DFT results

Compound	System	Method	Remark	B 1s core-level shift relative to the perfect crystal [eV]
zinc blende boron nitride	pair made of a C-for-N substitution and a Si-for-B substitution, charge 0, atom: B with 1 C at 1.55 Å and 3 N at 1.56 to 1.59 Å, 1.5 Å from the defect	PBEsol ΔSCF on r²SCAN geometries	such values missed their lab check, which had only other elements	-1.04